| compound | space group | case | functional | AIMD crystal volume at 600 K [Å³ per atom] |
|---|---|---|---|---|
| Cu₇Se₄ | Pnma | temperature: 600, phases: crystal | DFT-r2SCAN | 17.88 |